Computed values

| compound | symmetry | theory | Bi$_{4}$Se$_{3}$Te$_{3}$–Bi$_{4}$S$_{3}$Te$_{3}$ mixing energy (R3m endmembers as reference) [meV/atom] |
|---|---|---|---|
| Bi$_{8}$SeS$_{5}$Te$_{6}$ | No. 6 | rev-vdW-DF2 | -2.748 |